DFT results

PBE0-D3(BJ) on r2SCAN+rVV10 geometries gives the reaction Nb-O + CH3OH → Nb-OCH3 + H-O of one molecule with one Nb-O bond in amorphous phase of Nb₂O₅ (scissile bond of 1.8 Å chosen to give a low-energy product, attacked Nb center 5-fold coordinated by O, departing O 2-fold by Nb with a bond angle of 142°) (remark: a learned potential made the glass; the attacked bond doesn't fully break) a calculated band gap E_g at Γ for the transition structure of 4.85 eV and a calculated Γ-point band gap of the product supercell of 4.90 eV. r2SCAN+rVV10 predicts that the reaction La-O + NH3 → La-NH2 + H-O of one molecule with one La-O bond in amorphous La2Si2O7 (at one 2.36 Å bond picked for a low transition state, with the attacked La bonded to 7 O, and the leaving O to 3 La at angles of 109° and 110° to the bond) (remark: a learned potential made the glass; the attacked bond doesn't fully break) has a calculated band gap E_g at Γ for the transition structure of 4.36 eV and a calculated Γ-point band gap of the product supercell of 4.18 eV. PBE0-D3(BJ) on r2SCAN+rVV10 geometries predicts that the reaction Sn-O + H2O → Sn-OH + H-O of one molecule with one Sn-O bond in amorphous phase of ZnSnO₃ (at one 2.15 Å bond chosen for a low-energy saddle point, where the Sn under attack has 6 O neighbours and the leaving O has 2 Sn and 1 Zn, its other bonds lying at 102° and 103° to this one) (remark: a learned potential made the glass) has a calculated E_g (Γ point, unreacted cell without the molecule) of 3.13 eV and a calculated E_g(Γ) of the cell in the reactant complex of 3.23 eV. r2SCAN+rVV10 gives the reaction Si-O + HBr → Si-Br + H-O of one molecule with one Si-O bond in bond-switching model of amorphous SiO₂ at normal density (single typical site: bond length 1.61 Å, Si under attack with 4 O neighbors, departing O with 2 Si neighbors and a bond angle of 146°) (remark: the glass is a bond-switching model; the attacked bond doesn't fully break) a calculated band gap E_g at Γ for the transition structure of 4.72 eV and a calculated Γ-point band gap of the product supercell of 5.07 eV. PBE0-D3(BJ) on r2SCAN+rVV10 geometries gives the reaction Zr-O + H2S → Zr-SH + H-O of one molecule with one Zr-O bond in amorphous phase of ZrO₂ (one bond selected for low E_TS, r = 2.01 Å, CN(attacked Zr) = 6 O, CN(leaving O) = 3 Zr, θ(Zr–O–Zr) = 99° and 151° relative to the bond) (remark: a learned potential made the glass; the highest of 2 saddles; the attacked bond doesn't fully break; a higher saddle may lie on the way) a calculated band gap E_g at Γ for the transition structure of 5.36 eV. r2SCAN+rVV10 predicts that the reaction Si-O + HCl → Si-Cl + H-O of one molecule with one Si-O bond in amorphous phase of Zn₂SiO₄ (one representative site: d(Si–O) = 1.65 Å, attacked Si neighbors 4 O, leaving O neighbors 1 Si + 2 Zn, ∠Si–O–X = 117°, 134° from this bond) (remark: a learned potential made the glass) has a calculated E_g (Γ point, unreacted cell without the molecule) of 2.72 eV. PBE0-D3(BJ) on r2SCAN+rVV10 geometries predicts that the reaction Al-O + CH3OH → Al-OCH3 + H-O of one molecule with one Al-O bond in amorphous phase of LaAlO₃ (one typical site, d(Al–O) = 1.81 Å, ∠Al–O–X = 94°, 97° and 158° to this bond, attacked Al coordination 4 O, leaving O coordination 2 Al + 2 La) (remark: a learned potential made the glass) has a calculated E_g (Γ point, unreacted cell without the molecule) of 6.00 eV and a calculated E_g(Γ) of the cell in the reactant complex of 6.12 eV. r2SCAN+rVV10 predicts that the reaction Sc-O + HF → Sc-F + H-O of one molecule with one Sc-O bond in amorphous phase of Sc₂O₃ (one scissile bond of 2.06 Å picked for a low-energy TS, attacked Sc centre bearing 6 O, departing O bearing 4 Sc at 98°, 103° and 145° to the scissile bond) (remark: a learned potential made the glass; the molecule falls apart with no barrier; the attacked bond doesn't fully break) has a calculated Γ-point band gap of the product supercell of 3.92 eV. PBE0-D3(BJ) on r2SCAN+rVV10 geometries gives the reaction Al-O + H2 → Al-H + H-O of one molecule with one Al-O bond in amorphous HfAl2O5 (at one 1.8 Å bond picked for a low transition state, with the attacked Al bonded to 4 O, and the leaving O to 3 Al at angles of 120° and 131° to the bond) (remark: a learned potential made the glass) a calculated E_g (Γ point, unreacted cell without the molecule) of 6.58 eV, a calculated E_g(Γ) of the cell in the reactant complex of 6.70 eV, a calculated band gap E_g at Γ for the transition structure of 6.51 eV and a calculated Γ-point band gap of the product supercell of 6.16 eV. PBE0-D3(BJ) on r2SCAN+rVV10 geometries predicts that the reaction Ti-O + NH3 → Ti-NH2 + H-O of one molecule with one Ti-O bond in amorphous phase of TiSi₂O₆ (at one 1.82 Å bond selected for a low transition-state energy, attacked Ti coordinated by 6 O, leaving O by 1 Si and 1 Ti, Ti–O–Si angle 140°) (remark: a learned potential made the glass; the attacked bond doesn't fully break) has a calculated band gap E_g at Γ for the transition structure of 5.42 eV and a calculated Γ-point band gap of the product supercell of 5.54 eV. PBE0-D3(BJ) on r2SCAN+rVV10 geometries gives the reaction P-O + CH3OH → P-OCH3 + H-O of one molecule with one P-O bond in Si₃₂P₄O₇₄ supercell representing PSG with Si/P = 8 (one typical site, d(P–O) = 1.56 Å, ∠P–O–Si = 124°, attacked P coordination 4 O, leaving O coordination 1 P + 1 Si) (remark: the glass is a bond-switching model) a calculated E_g (Γ point, unreacted cell without the molecule) of 7.93 eV and a calculated E_g(Γ) of the cell in the reactant complex of 6.96 eV. r2SCAN+rVV10 predicts that the reaction Ta-O + CH3OH → Ta-OCH3 + H-O of one molecule with one Ta-O bond in amorphous Ta2O5 (at one 2.03 Å bond picked as typical, with the attacked Ta bonded to 6 O, and the leaving O to 3 Ta at angles of 130° and 135° to the bond) (remark: a learned potential made the glass; the attacked bond doesn't fully break) has a calculated band gap E_g at Γ for the transition structure of 3.67 eV and a calculated Γ-point band gap of the product supercell of 3.65 eV. PBE0-D3(BJ) on r2SCAN+rVV10 geometries predicts that the reaction Hf-O + H2 → Hf-H + H-O of one molecule with one Hf-O bond in amorphous phase of Hf₂Si₂O₅N₂ (one representative reaction site, r(Hf–O) = 2.33 Å, first shell of attacked Hf: 5 O + 2 N, of leaving O: 1 Si + 2 Hf, at 87° and 108° from the O–Hf bond) (remark: a learned potential made the glass; the attacked bond doesn't fully break) has a calculated band gap E_g at Γ for the transition structure of 5.02 eV and a calculated Γ-point band gap of the product supercell of 5.04 eV. PBE0-D3(BJ) on r2SCAN+rVV10 geometries predicts that the reaction Ga-O + NH3 → Ga-NH2 + H-O of one molecule with one Ga-O bond in amorphous phase of InGaZnO₄ (one representative site: d(Ga–O) = 1.84 Å, attacked Ga neighbors 4 O, leaving O neighbors 2 Ga + 1 Zn, ∠Ga–O–X = 111°, 113° from this bond) (remark: a learned potential made the glass) has a calculated E_g (Γ point, unreacted cell without the molecule) of 3.24 eV and a calculated E_g(Γ) of the cell in the reactant complex of 3.15 eV. r2SCAN+rVV10 predicts that the reaction B-O + H2S → B-SH + H-O of one molecule with one B-O bond in B- and P-doped silica glass with B:P:Si = 3:2:14 (simulated as Si₂₈B₆P₄O₇₅) (one scissile bond (1.37 Å, chosen for a low TS), attacked B center bound to 3 O, leaving-group O to 1 B and 1 Si at 118° to the scissile bond) (remark: the glass is a bond-switching model) has a calculated E_g (Γ point, unreacted cell without the molecule) of 5.71 eV and a calculated E_g(Γ) of the cell in the reactant complex of 4.75 eV. PBE0-D3(BJ) on r2SCAN+rVV10 geometries predicts that the reaction Sn-O + HBr → Sn-Br + H-O of one molecule with one Sn-O bond in amorphous phase of SnO₂ (one bond selected for low E_TS, r = 2.23 Å, CN(attacked Sn) = 6 O, CN(leaving O) = 3 Sn, θ(Sn–O–Sn) = 99° and 147° relative to the bond) (remark: a learned potential made the glass; the molecule splits at another bond first) has a calculated Γ-point band gap of the product supercell of 2.18 eV. PBE0-D3(BJ) on r2SCAN+rVV10 geometries predicts that the reaction Al-N + H2S → Al-SH + H-N of one molecule with one Al-N bond in amorphous phase of AlN (one scissile bond of 1.84 Å picked for a low-energy TS, attacked Al centre bearing 4 N, departing N bearing 4 Al at 87°, 119° and 125° to the scissile bond) (remark: a learned potential made the glass) has a calculated E_g (Γ point, unreacted cell without the molecule) of 4.21 eV and a calculated E_g(Γ) of the cell in the reactant complex of 4.33 eV. r2SCAN+rVV10 predicts that the reaction Si-O + NH3 → Si-NH2 + H-O of one molecule with one Si-O bond in BSG oxide with a 4:15 B-to-Si atomic ratio (simulation cell Si₃₀B₈O₇₂) (at one 1.63 Å bond picked for a low transition state and for a low product, with the attacked Si bonded to 4 O, and the leaving O to 1 B and 1 Si at an angle of 137° to the bond) (remark: the glass is a bond-switching model) has a calculated E_g (Γ point, unreacted cell without the molecule) of 6.21 eV, a calculated E_g(Γ) of the cell in the reactant complex of 5.76 eV, a calculated band gap E_g at Γ for the transition structure of 4.97 eV and a calculated Γ-point band gap of the product supercell of 5.74 eV. PBE0-D3(BJ) on r2SCAN+rVV10 geometries gives the reaction Al-N + H2 → Al-H + H-N of one molecule with one Al-N bond in amorphous phase of Al₃O₃N (site: 1.93 Å Al–N bond selected for low product energy, Al coordinated by 2 O and 2 N, leaving N by 4 Al, angles to the bond 100°, 107° and 107°) (remark: a learned potential made the glass) a calculated E_g (Γ point, unreacted cell without the molecule) of 5.61 eV, a calculated E_g(Γ) of the cell in the reactant complex of 5.67 eV, a calculated band gap E_g at Γ for the transition structure of 5.28 eV and a calculated Γ-point band gap of the product supercell of 5.87 eV. r2SCAN+rVV10 predicts that the reaction La-O + H2O → La-OH + H-O of one molecule with one La-O bond in amorphous phase of La₂Hf₂O₇ (at one 2.42 Å bond chosen for a low-lying TS, where the attacked La has 6 O neighbors and the leaving O has 1 Hf and 2 La, at 104° and 131° to the bond) (remark: a learned potential made the glass) has a calculated E_g (Γ point, unreacted cell without the molecule) of 4.23 eV and a calculated E_g(Γ) of the cell in the reactant complex of 4.30 eV. PBE0-D3(BJ) on r2SCAN+rVV10 geometries gives the reaction Sr-O + HCl → Sr-Cl + H-O of one molecule with one Sr-O bond in amorphous SrTiO3 (at one 2.48 Å bond picked as typical, with the attacked Sr bonded to 6 O, and the leaving O to 1 Ti and 3 Sr at angles of 99°, 110° and 149° to the bond) (remark: a learned potential made the glass) a calculated E_g (Γ point, unreacted cell without the molecule) of 5.25 eV. r2SCAN+rVV10 gives the reaction Ga-O + H2 → Ga-H + H-O of one molecule with one Ga-O bond in amorphous phase of Ga₂O₃ (at a typical 1.87 Å bond making Ga–O–Ga angles of 111° and 121°, target Ga bonded to 4 O, leaving O to 3 Ga) (remark: a learned potential made the glass; reducing the cations instead may be far more favourable) a calculated band gap E_g at Γ for the transition structure of 2.25 eV and a calculated Γ-point band gap of the product supercell of 2.40 eV. PBE0-D3(BJ) on r2SCAN+rVV10 geometries gives the reaction Ge-Se + HBr → Ge-Br + H-Se of one molecule with one Ge-Se bond in amorphous phase of GeSe₂ (at a typical 2.65 Å bond making Ge–Se–Ge angles of 97° and 105°, target Ge bonded to 3 Se, leaving Se to 3 Ge) (remark: a learned potential made the glass) a calculated E_g (Γ point, unreacted cell without the molecule) of 2.25 eV and a calculated E_g(Γ) of the cell in the reactant complex of 2.28 eV. r2SCAN+rVV10 gives the reaction C=C + HCl → C(Cl)-CH of one molecule with one C=C bond in hydrogenated amorphous carbon with 36 atomic percent hydrogen (simulated as C₉₆H₅₄) (typical C=C site, d = 1.36 Å, attacked C bonded to 3 C, opposite C bonded to 3 C at 117° and 117° to the C=C bond) (remark: the glass is a bond-switching model) a calculated E_g (Γ point, unreacted cell without the molecule) of 2.04 eV and a calculated Γ-point band gap of the product supercell of 2.08 eV.